Computed values

optB88-vdW//rev-vdW-DF2 run on reaction Ir(C2H4)2Cp(g) + 125/12 O2(g) → Ir(s) + 9 CO2(g) + 11/3 H2(g) + 17/6 H2O(g) (remark: this method missed its lab check, putting depositions too far uphill) finished: electronic reaction energy = -43.59 eV, reaction free energy with each gas at 1 bar (200 °C) = -46.06 eV, reaction free energy with each gas at 1 bar (300 °C) = -46.50 eV, reaction free energy with each gas at 1 bar (400 °C) = -46.96 eV
RPBE//rev-vdW-DF2 run on the reaction Mo(CH2CHCH2)Cp(CO)2(g) + 3 CH3CH2OH(g) → Mo(s) + 8/3 CH3CHCH2(g) + 3 CH3CHO(g) + 2 CO(g) (remark: this method missed its lab check, putting depositions too far uphill) finished: electronic reaction energy = 2.14 eV, reaction free energy with each gas at 1 bar (200 °C) = -1.36 eV, reaction free energy with each gas at 1 bar (300 °C) = -2.01 eV, reaction free energy with each gas at 1 bar (400 °C) = -2.64 eV
optB88-vdW//rev-vdW-DF2 run on reaction Ru(PhEt)(chd)(g) + 5/2 CH3OH(g) → Ru(s) + 7 C2H4(g) + 5/2 CO(g), PhEt: ethylbenzene, chd: 1,3-cyclohexadiene (remark: this method missed its lab check, putting depositions too far uphill) finished: electronic reaction energy = 5.11 eV, reaction free energy with each gas at 1 bar (200 °C) = -0.33 eV, reaction free energy with each gas at 1 bar (300 °C) = -1.34 eV, reaction free energy with each gas at 1 bar (400 °C) = -2.33 eV
optB88-vdW//rev-vdW-DF2 run on reaction of Rh(CH2CHCH2)3 vapor with 9 equiv of HCOOH gas yielding solid rhodium, 18 equiv of CO gas and 33/2 equiv of H2 gas (remark: this method missed its lab check, putting depositions too far uphill) finished: electronic reaction energy = 19.85 eV, reaction free energy with each gas at 1 bar (200 °C) = -0.29 eV, reaction free energy with each gas at 1 bar (300 °C) = -3.63 eV, reaction free energy with each gas at 1 bar (400 °C) = -6.99 eV
RPBE//rev-vdW-DF2 run on reaction Co(acac)2(g) + Si2H6(g) → CoSi2(s) + 3 C2H2(g) + 4 CO(g) + 7 H2(g), acac: acetylacetonate (remark: this method missed its lab check, putting depositions too far uphill) finished: electronic reaction energy = 10.05 eV, reaction free energy with each gas at 1 bar (200 °C) = 0.62 eV, reaction free energy with each gas at 1 bar (300 °C) = -1.03 eV, reaction free energy with each gas at 1 bar (400 °C) = -2.69 eV
r²SCAN+rVV10//rev-vdW-DF2 run on reaction 1/4 Ni2Si(s) + SiHCl3(g) → 1/2 NiSi(s) + 3/4 SiCl4(g) + 1/2 H2(g) (remark: not checked against measurements) finished: electronic reaction energy = -0.08 eV, reaction free energy with each gas at 1 bar (200 °C) = -0.15 eV, reaction free energy with each gas at 1 bar (300 °C) = -0.16 eV, reaction free energy with each gas at 1 bar (400 °C) = -0.17 eV
optB88-vdW//rev-vdW-DF2 run on the reaction MoH2Cp2(g) + 2 SiHCl3(g) + 2 H2(g) → MoSi2(s) + 2 CpH(g) + 6 HCl(g) (remark: this method missed its lab check, putting depositions too far uphill) finished: electronic reaction energy = 3.78 eV, reaction free energy with each gas at 1 bar (200 °C) = 1.70 eV, reaction free energy with each gas at 1 bar (300 °C) = 1.26 eV, reaction free energy with each gas at 1 bar (400 °C) = 0.83 eV
r²SCAN+rVV10//rev-vdW-DF2 run on reaction Co(acac)2(g) + Al(C2H5)3(g) → CoAl(s) + 6 C2H4(g) + 4 CO(g) + 5/2 H2(g), acac: acetylacetonate (remark: this method missed its lab check, putting depositions too far uphill) finished: electronic reaction energy = 9.65 eV, reaction free energy with each gas at 1 bar (200 °C) = 1.25 eV, reaction free energy with each gas at 1 bar (300 °C) = -0.26 eV, reaction free energy with each gas at 1 bar (400 °C) = -1.77 eV
RPBE//rev-vdW-DF2 run on the reaction 2 Ru(dmbd)(CO)3(g) + 3 SiH4(g) → Ru2Si3(s) + 6 C2H2(g) + 6 CO(g) + 10 H2(g), dmbd: 2,3-dimethylbutadiene (remark: this method missed its lab check, putting depositions too far uphill) finished: electronic reaction energy = 16.16 eV, reaction free energy with each gas at 1 bar (200 °C) = 3.15 eV, reaction free energy with each gas at 1 bar (300 °C) = 0.83 eV, reaction free energy with each gas at 1 bar (400 °C) = -1.51 eV
optB88-vdW//rev-vdW-DF2 run on reaction Ni(iPr-dad)2(g) + 25/2 AlH(CH3)2(g) → NiAl(s) + 23/2 AlH2(CH3)(g) + 17/2 CH3CCH(g) + 4 HCN(g) + 12 H2(g), iPr-dad: 1,4-diisopropyl-1,4-diazabutadiene (remark: this method missed its lab check, putting depositions too far uphill) finished: electronic reaction energy = 32.26 eV, reaction free energy with each gas at 1 bar (200 °C) = 13.36 eV, reaction free energy with each gas at 1 bar (300 °C) = 10.25 eV, reaction free energy with each gas at 1 bar (400 °C) = 7.16 eV
r²SCAN+rVV10//rev-vdW-DF2 run on reaction 3 MoH2Cp2(g) + 4/3 SiH3Cl(g) → Mo3Si(s) + 1/3 SiCl4(g) + 6 CpH(g) + 2 H2(g) (remark: this method missed its lab check, putting depositions too far uphill) finished: electronic reaction energy = -0.55 eV, reaction free energy with each gas at 1 bar (200 °C) = -3.37 eV, reaction free energy with each gas at 1 bar (300 °C) = -3.98 eV, reaction free energy with each gas at 1 bar (400 °C) = -4.58 eV
rev-vdW-DF2 run on the reaction Rh(EtCp)(chd)(g) → Rh(s) + 35/4 C(s) + 17/4 CH4(g), chd: 1,3-cyclohexadiene (remark: this method missed its lab check, putting depositions too far uphill) finished: electronic reaction energy = -5.10 eV, reaction free energy with each gas at 1 bar (200 °C) = -7.24 eV, reaction free energy with each gas at 1 bar (300 °C) = -7.64 eV, reaction free energy with each gas at 1 bar (400 °C) = -8.02 eV